{"compound": "reaction CH3OH* → CH2OH* + H* on Ru(10-15) precovered with 0.6 p-cymene per nm²", "system": "1.69 nm² cell, cymene: p-cymene", "method": "optB88-vdW//rev-vdW-DF2", "remark": "the same calculation in rev-vdW-DF2 missed its lab check on clean surfaces' barriers; the search may have missed a lower arrangement of the layer; the clean surface's cell may differ in width", "TS energy shift, covered minus clean surface, gas-referenced [eV]": 0.03}
{"compound": "surface step RhCl(CO)2* + O* → RhCl(CO)* + CO2* on an Rh(211) slab carrying 7.5 preadsorbed O atoms per nm²", "system": "1.07 nm² surface supercell", "method": "RPBE//rev-vdW-DF2", "remark": "the barrier may be too high, as the path starts above the reactants' lowest state; the layer rearranges into a higher form than its reference, and a lower one may exist; the clean surface's value is doubtful; the barrier may be too low, as DFT didn't follow the whole path; it binds differently on the clean surface", "TS energy shift, covered minus clean surface, gas-referenced [eV]": 3.37}
{"compound": "reaction Ir(EtCp)(chd)* → Ir(chd)* + (EtCp)* on Ir(111) precovered with 5.0 O per nm²", "system": "1.61 nm² cell, chd: 1,3-cyclohexadiene", "method": "RPBE//rev-vdW-DF2", "remark": "DFT didn't follow the whole path; the clean surface's value is doubtful", "TS energy shift, covered minus clean surface, gas-referenced [eV]": 0.46}